Computed values

compound, symmetry, system, method, remark, result
Hf2Zn3Ga, Pmm2, "gold atom occupying a zinc lattice site (next to 2 Ga and 1 Zn), 1 in 18", DFT (LDA), -, average DOS within approximately ±0.4 eV of the Fermi level 0.482 states/eV per atom
K2FeO6I, Fm-3m, -, hybrid DFT (HSE06), not the ground state, calculated largest energy gap near the Fermi level 1.553 eV; calculated energy gap between occupied and unoccupied states 1.553 eV; largest local magnetic moment (spin contribution) 4.229 μB
Mo6IrPt, Pm-3, "neutral iridium vacancy, 32-atom cell", DFT (PBEsol), -, average DOS within approximately ±0.4 eV of the Fermi level 0.984 states/eV per atom
Cs2RbK2CuSb2, R-3m, "neutral Cu vacancy, 32-atom cell, from the pure elements", PET-OMat-S (machine-learned potential), -, formation energy E_f 0.42 eV
Sc2InN, Cmcm, "(001) surface, 4.5 Å film", AM05, -, calculated band gap 0.00 eV
Pt6Pd6S23Cl, Cm, -, rVV10, -, largest local magnetic moment (spin contribution) 0.154 μB
AuSn(100), Pnma, 13.0 Å film, hybrid DFT (HSE06), doubtful: it includes the strain energy of another functional's geometry, surface formation energy 0.64 J/m2
InBi(11-20), P-6m2, 5.1 Å film, DFT (r2SCAN), -, average nearest-neighbor distance ⟨dNN⟩ 3.259 Å; slab thickness between the outermost nuclei 3.753 Å; minimum nearest-neighbour distance 3.009 Å
Pt2Cu5(001), C2/c, 17.0 Å film, DFT (r2SCAN), -, calculated band gap 0.00 eV
Cd2SiGeP4, I-4, -, DFT (r2SCAN), -, directionally averaged hole effective mass (harmonic mean) 0.270 m_0; Voigt–Reuss–Hill shear modulus 41.05 GPa; Young's modulus E in the Hill approximation 104.9 GPa; alloy formation enthalpy from the I-42d parent compounds CdSiP2 and CdGeP2 -0.132 meV/atom; Poisson's ratio (Voigt–Reuss–Hill average) 0.278; isotropic aggregate VP 5.590 km/s
La4PtSeS2, P2/m, -, DFT (r2SCAN), -, average DOS within approximately ±0.4 eV of the Fermi level 0.649 states/eV per atom
CaAs, P-62m, "(10-10) surface, 11.3 Å film", DFT (r2SCAN), -, surface formation energy 0.97 J/m2
ZrMoS4, P-3m1, "N substituting for S (site 4 of 4), 1 in 32", GFN1-xTB (tight binding), doubtful: it relaxed to a cell whose proportions differ from the given one's by over 8%, average DOS within approximately ±0.4 eV of the Fermi level 0.217 states/eV per atom
ordered ZnSe0.5Te0.5, I-42d, -, Stillinger-Weber (force field), -, compression modulus 75 GPa
Zr3FeCu, C2/m, -, DFT (LDA), doubtful: it includes the strain energy of another functional's geometry, enthalpy of formation -0.10 eV atom⁻¹
Rh3Ga2Al2(0001), R-3m, 6.7 Å film, GAM, -, average DOS within approximately ±0.2 eV of the Fermi level 0.553 states/eV per atom
Pd2CuIn, P3m1, -, DFT (PBEsol), -, average DOS within approximately ±0.2 eV of the Fermi level 0.483 states/eV per atom; Fermi velocity averaged over the Fermi surface 5.401 10⁵ m/s; Voigt–Reuss–Hill shear modulus 39.96 GPa; Young's modulus E in the Hill approximation 109.4 GPa; second-order elastic constant C11 169.5 GPa; second-order elastic constant C12 116.5 GPa
GaAlAsSb(100), Pmm2, 18.8 Å film, hybrid DFT (HSE06), -, CBM depth below vacuum 3.93 eV
NbIr8(110), I4/mmm, 11.6 Å film, DFT (PBEsol), -, surface formation energy 3.18 J/m2
CdCl2, -, "neutral cadmium vacancy in a sheet, 36-atom cell", WC, -, total magnetization of the cell 2.001 μB; largest local magnetic moment (spin contribution) 0.115 μB
TiAlPt10P2, I4/mmm, -, revTPSS, doubtful: it includes the strain energy of another functional's geometry, alloy formation enthalpy from the P4/mmm parent compounds TiPt5P and AlPt5P 0.665 meV/atom
IrPd5, Amm2, -, PET-OMat-S (machine-learned potential), -, compression modulus 184 GPa
Hf8C4N, R-3m, "bismuth atom occupying a hafnium lattice site (3-fold site), 1 in 16", r2SCAN+SOC, doubtful: it includes the strain energy of another functional's geometry, substitution energy 4.35 eV
Zr2PtPdAlGa, Amm2, -, DFT (r2SCAN), -, average DOS within approximately ±0.4 eV of the Fermi level 0.580 states/eV per atom; alloy formation enthalpy from the P-6m2 parent compounds Zr2PtPdGa2 and Zr2PtPdAl2 10.20 meV/atom
V2IrTe6(010), C2/m, 7.9 Å film, DFT (PBEsol), -, average nearest-neighbor distance ⟨dNN⟩ 2.551 Å; slab thickness between the outermost nuclei 6.555 Å; minimum nearest-neighbour distance 2.499 Å
Al4GeSiO10, Amm2, "nitrogen atom occupying an oxygen lattice site (site 4 of 6), 1 in 30", TASK, -, total magnetization of the cell 0.997 μB; largest local magnetic moment (spin contribution) 0.615 μB
Ca2Ga2O5, Ima2, "Cd substituting for Ga (4-fold site), 12.5% Cd", PBE0-1/3, doubtful, total magnetization of the cell 1 μB
TiNbCo4Al2, P-4m2, "neutral Nb vacancy, 32-atom cell", DFT (LDA), -, average DOS within approximately ±0.4 eV of the Fermi level 0.781 states/eV per atom
Mg2Cd4Zn2PTe7, Cm, close pair, hybrid DFT (HSE06), -, calculated largest energy gap near the Fermi level 1.776 eV; calculated energy gap between occupied and unoccupied states 0.000 eV
Ta2NbMo9, Immm, -, r2SCAN+SOC, -, average DOS within approximately ±0.4 eV of the Fermi level 0.485 states/eV per atom
HfPt3Pd4, C2/m, "Mn substituting for Hf, 1 in 4", r2SCAN+rVV10, -, average DOS within approximately ±0.4 eV of the Fermi level 0.858 states/eV per atom; spin polarization near EF -0.73 %; total magnetization of the cell 5.569 μB; largest local magnetic moment (spin contribution) 4.267 μB
In8Sn3, C2/m, "(100) surface, 15.3 Å film", DFT (PBEsol), -, work function 4.00 eV